First-principles data

Formula; Case; Theory; Remark; Result
CoCp2 adsorbed on bare AlN(10-10); coverage 1.08 per nm², intact; rev-vdW-DF2//r2SCAN+rVV10; "not checked against measurements; partly dissociated, with a bond stretched by over 18%; at best metastable, as a reacted form is lower in r2SCAN+rVV10"; adsorption energy (negative if bound) -1.76 eV
Si₃H₈* on NiSi₂(111) (Si-terminated) with 15.6 Ni per nm² pre-adsorbed; 1.15 nm² cell; rev-vdW-DF2; "this method missed its lab check on clean surfaces; an adsorbate has partly split; it may split as it lands"; adsorption energy E_ads (negative = bound) -3.30 eV
Mo((CH3)3CN)2(N(CH3)2)2 adsorbed on Mo(321) precovered with 7.8 H per nm²; 1.67 nm² cell; optB88-vdW//rev-vdW-DF2; the same calculation in rev-vdW-DF2 missed its lab check on clean surfaces; adsorption energy E_ads (negative = bound) -4.07 eV
SiH3(NiPr2) adsorbed on GaN(0001), with NH2 on three in four of the top Ga atoms and NH3 on the rest; coverage 0.95 per nm², intact; rev-vdW-DF2//r2SCAN+rVV10; "not checked against measurements; the slab has an unscreened polarization field"; adsorption energy (negative if bound) -0.47 eV
F_ad on Ir(100); -; r2SCAN+rVV10//rev-vdW-DF2; the same calculation in rev-vdW-DF2 missed its lab check; "adsorption energy E_ads (negative = bound) -3.84 eV; E_f (vs. HF(g), H₂(g)) -0.17 eV"
SiMe3(NHSiMe3) adsorbed on Si(111), with one Cl on each top Si atom; coverage 0.87 per nm², intact; HSE06-D3//r2SCAN+rVV10; not checked against measurements; adsorption energy (negative if bound) -0.55 eV
Si-terminated HfSi(210) (lattice constants b < c < a) with adsorbed SiF₂I₂; -; RPBE//rev-vdW-DF2; "the same calculation in rev-vdW-DF2 missed its lab check; an adsorbate has partly split"; "adsorption energy E_ads (negative = bound) -0.67 eV; formation energy referenced to gas-phase HF, SiH₄, HI and H₂ -4.04 eV"
SiBr₃CH₃ on Si-terminated ZrSi₂(021) (cell axes c < a < b); -; rev-vdW-DF2; this method missed its lab check; "adsorption energy E_ads (negative = bound) -0.51 eV; formation energy referenced to gas-phase CH₄, SiH₄, HBr and H₂ -2.76 eV"
BCl₃ on chlorinated α-phase Al₂O₃(0001), terminal Cl density 5.1 nm⁻², bridging OH density 5.1 nm⁻²; coverage 0.73 per nm², intact; HSE06-D3//r2SCAN+rVV10; not checked against measurements; adsorption energy (negative if bound) -0.27 eV
atomic Cl adsorbed on Ru/Si-terminated CsCl-type RuSi(110) precovered with 12.3 O per nm²; 0.97 nm² cell; r2SCAN+rVV10//rev-vdW-DF2; "the same calculation in rev-vdW-DF2 missed its lab check on clean surfaces; the surface itself rearranges; the layer rearranges into a higher form than its reference, and a lower one may exist; an adsorbed state may be short-lived; the layer has a lower arrangement that the search missed; the search may have missed a lower arrangement of the layer; may include a further rebuilding of the surface"; adsorption energy E_ads (negative = bound) -3.53 eV
Si2H6 adsorbed on bare Al(111); coverage 0.91 per nm², intact; rev-vdW-DF2; the same calculation in r2SCAN+rVV10 missed its lab check; adsorption energy (negative if bound) -0.32 eV
MeOH adsorbed on GaAs(110), with one OH on each top Ga and one H on each top As; coverage 0.74 per nm², intact; rev-vdW-DF2//r2SCAN+rVV10; "not checked against measurements; the surface is metastable, as it has a lower form"; adsorption energy (negative if bound) -0.74 eV